First-principles data

* La2Co2GaC [Immm]: DFT-r2SCAN V_zz(La) 12.4 ×10²¹ V/m², La quadrupolar asymmetry parameter η_Q 0.36, La NQCC (absolute value) 61.6 MHz, highest-frequency La NQR line 13.0 MHz, V_zz(Co) -3.73 ×10²¹ V/m², Co quadrupolar asymmetry parameter η_Q 0.93
* Ca2Ag2Au3 [C2/m]: DFT-r2SCAN V_zz(Ca) 1.51 ×10²¹ V/m², Ca quadrupolar asymmetry parameter η_Q 0.63, Ca NQCC (absolute value) 1.49 MHz, highest-frequency Ca NQR line 0.306 MHz, V_zz(Ag) 4.46 ×10²¹ V/m², Ag quadrupolar asymmetry parameter η_Q 0.85